Computed values

W0.75Cr0.25 [Im-3m], random alloy by DFT-r2SCAN -> mixing enthalpy 129.5 meV atom⁻¹, solid-solution interaction parameter W 0.691 eV per shared site, density 16.65 g/cc, V/V_Vegard − 1 -0.6 %
Hf0.938V0.062O2 [P2_1/c], randomly mixed alloy by DFT-r2SCAN -> mixing enthalpy 12.9 meV atom⁻¹, solid-solution interaction parameter W 0.658 eV per shared site, net spin moment ms 0.02 μB/atom, density 9.82 g/cc, V/V_Vegard − 1 0.4 %
(Sc0.896Lu0.104)2O3 [Ia-3], randomly mixed alloy by DFT-r2SCAN -> mixing enthalpy 5.8 meV atom⁻¹, solid-solution interaction parameter W 0.154 eV per shared site, density 4.53 g/cc, V/V_Vegard − 1 0.0 %
BaMo0.75Nb0.25O3 [P4/mmm], randomly mixed alloy by r2SCAN+U -> mixing enthalpy -57.2 meV atom⁻¹, solid-solution interaction parameter W -1.525 eV per shared site, density 6.75 g/cc, V/V_Vegard − 1 1.3 %
Nb3Te0.25Ga0.75 [Pm-3n], randomly mixed alloy by DFT-r2SCAN -> mixing enthalpy -6.3 meV atom⁻¹, solid-solution interaction parameter W -0.134 eV per shared site, density 8.60 g/cc, V/V_Vegard − 1 0.2 %
BaMo0.2Sn0.8(PO4)2 [C2/m], randomly mixed alloy by r2SCAN+U -> mixing enthalpy 0.3 meV atom⁻¹, solid-solution interaction parameter W 0.019 eV per shared site, density 4.30 g/cc, V/V_Vegard − 1 0.0 %
Pt3In0.75Zn0.25 [Pm-3m], randomly mixed alloy by DFT-r2SCAN -> mixing enthalpy 6.9 meV atom⁻¹, solid-solution interaction parameter W 0.148 eV per shared site, density 18.03 g/cc, V/V_Vegard − 1 0.1 %
Pb0.255Sr0.745S [Fm-3m], randomly mixed alloy by r2SCAN+rVV10 -> mixing enthalpy 1.7 meV atom⁻¹, solid-solution interaction parameter W 0.018 eV per shared site, density 4.61 g/cc, V/V_Vegard − 1 0.2 %
Sr4Ir0.75Rh0.25O6 [R-3c], randomly mixed alloy by DFT-r2SCAN -> mixing enthalpy -4.6 meV atom⁻¹, solid-solution interaction parameter W -0.273 eV per shared site, net spin moment ms 0.09 μB/atom, density 6.29 g/cc, V/V_Vegard − 1 0.0 %
Bi2O2Te0.625Se0.375 [I4/mmm], randomly mixed alloy by DFT-r2SCAN (remark: The cell didn't keep the structure that is given, since the atoms of one kind of site moved 0.09 Å together, so its values are those of a distorted form) -> mixing enthalpy 5.3 meV atom⁻¹, solid-solution interaction parameter W 0.112 eV per shared site, density 9.30 g/cc, V/V_Vegard − 1 1.5 %
Sr0.933Ag0.067O [Fm-3m], random alloy by DFT-r2SCAN -> mixing enthalpy 11.0 meV atom⁻¹, solid-solution interaction parameter W 0.353 eV per shared site, net spin moment ms 0.03 μB/atom, density 5.15 g/cc, V/V_Vegard − 1 0.6 %
Cd0.5Zn0.5GeP2 [I-42d], randomly mixed alloy by DFT-r2SCAN -> mixing enthalpy 11.9 meV atom⁻¹, solid-solution interaction parameter W 0.191 eV per shared site, density 4.38 g/cc, V/V_Vegard − 1 0.1 %
Pb0.622Mg0.378Se [Fm-3m], random alloy by r2SCAN+rVV10 -> mixing enthalpy 55.1 meV atom⁻¹, solid-solution interaction parameter W 0.469 eV per shared site, density 6.96 g/cc, V/V_Vegard − 1 1.9 %
Pb0.636Zn0.364S [Fm-3m], randomly mixed alloy by r2SCAN+rVV10 (remark: The cell didn't keep the structure that is given, since its atoms moved up to 1.4 Å from their sites, so its values are those of a distorted form) -> mixing enthalpy 25.6 meV atom⁻¹, solid-solution interaction parameter W 0.221 eV per shared site, density 6.49 g/cc, V/V_Vegard − 1 8.7 %
Sr1.5Ca1.5SiO [Pnma], randomly mixed alloy by r2SCAN+rVV10 -> mixing enthalpy 23.3 meV atom⁻¹, solid-solution interaction parameter W 0.155 eV per shared site, density 3.41 g/cc, V/V_Vegard − 1 0.4 %
Mo0.733Ta0.267B [Cmcm], random alloy by DFT-r2SCAN -> mixing enthalpy 0.6 meV atom⁻¹, solid-solution interaction parameter W 0.007 eV per shared site, density 10.19 g/cc, V/V_Vegard − 1 0.0 %